## HgMgCd4Se4Te2 (#25), at a pressure of 3 GPa
DD-r²SCANH results
calculated smallest direct gap: 1.579 eV

## SnPt4S6Se4 (#156), at a pressure of 0.5 GPa
DFT (LDA) results
remark: doubtful: the gap is so narrow that the bands may be crossed or inverted
calculated smallest direct gap: 0.668 eV

## K2SeF2Cl4 (#139)
hybrid DFT (HSE06) results
calculated smallest direct gap: 3.737 eV
hole mass (harmonic mean over directions): 1.630 m_e

## WK4O5 (#79), +1% biaxial strain parallel to (110)
DFT (LDA) results
calculated smallest direct gap: 2.981 eV

## YHCl2 (#194), under uniaxial strain of +0.5% in the [1-100] direction
DD-RSH-CAM results
calculated smallest direct gap: 6.598 eV

## Ga3BP4 (#121), at a pressure of 6 GPa
hybrid DFT (HSE06) results
calculated smallest direct gap: 1.834 eV

## CsRb3P2Br10 (Pmm2)
r²SCAN+D3(BJ) results
calculated smallest direct gap: 2.736 eV

## CdSn4Se5 (I4/m)
hybrid DFT (HSE06) results
calculated smallest direct gap: 0.517 eV

## C12H12S4 (#14), at a pressure of 0.5 GPa
rev-vdW-DF2 results
calculated smallest direct gap: 1.340 eV

## wurtzite AlN (P63mc), +1.12% shear strain between [11-20] and [1-100]
DFT-PBEsol results
calculated smallest direct gap: 4.062 eV
observed: unstrained AlN (2H, P63mc): band gap = 6.2 eV (300 K)

## Al7N2P2As3 (Cm)
RS-DDH results
calculated smallest direct gap: 1.643 eV

## C10H10I2N2Pd (C2/m)
revM06 results
calculated smallest direct gap: 4.743 eV

## strontium pyrotantalate (#12)
B1WC results
calculated smallest direct gap: 6.108 eV
observed: Sr2Ta2O7 (Cmcm): band gap = 4.5 eV

## C10H4O2Se4 (#2)
r²SCAN+rVV10 results
calculated smallest direct gap: 0.740 eV

## NaAgI6 (P-1)
DFT (r2SCAN) results
calculated smallest direct gap: 0.488 eV

## AuCl3 (P21/c), +1.5% shear strain between [001] and [010]
evGW@r²SCAN results
calculated smallest direct gap: 4.034 eV
median energy of the optical transitions: 9.128 eV